Calculated properties

cinnabar CdTe (P3121), (10-10) surface, 13.1 Å film by DFT (PBEsol) -> ⟨d_NN⟩ 2.750 angstrom, extent of the slab's atomic coordinates along the surface normal 12.43 angstrom, shortest interatomic distance d_min 2.703 angstrom
(0 1 0)-oriented TiSi surface (Cmmm), thickness t = 4.1 Å by DFT (PBE) -> work function φ 3.67 eV
Ba4Sc2TaNbO12 (I4/mmm) by MACE-MPA-0 (machine-learned potential) -> B_0 144 GPa
Ge5Sn3 (Pm), Ga_Sn (site 3 of 3), with 8.33% gallium by r2SCAN meta-GGA -> average DOS within approximately ±0.4 eV of the Fermi level 0.102 states/eV per atom